First-principles data

With PET-OMAD-S (machine-learned potential), we obtain for ordered CsCu3STe0.5Se0.5 (space group Cm, #8) a bulk elastic modulus of 18 GPa. Calculations on a free-standing 2D crystal of PtTa2S4Se2 (space group C2/m, #12) (2 layers) with r²SCAN+SOC yield a density of states within about 0.2 eV of the Fermi energy of 0.152 states/eV per atom. Calculations on MgZr3Co2(101) surface (space group P4/mmm, #123) (5.9 Å film) with DFT-PBEsol yield a max. atomic spin moment m_s of 0.000 μ_B. With GAM, we obtain for ordered Mg0.5Zn0.5Sc (space group P4/mmm, #123) a density of states within about 0.4 eV of the Fermi energy of 0.925 states/eV per atom.